DFT results

crystal, space group, case, theory, remark, total magnetic moment per cell [μ_B], highest spin magnetic moment among all atomic sites [μ_B]
K₃NiO₂, P4₁2₁2, "cobalt substitutional on nickel (Co_{Ni}), substituted fraction x = 1/4", r2SCAN+rVV10, -, 5, 1.738
GaAl6P3As4, Imm2, "neutral Ga-on-As antisite (site 4 of 4), 28-atom cell", MS1, "doubtful: the moment doesn't fit the electron count, so bands are partly filled on this k-mesh", 1, 0.189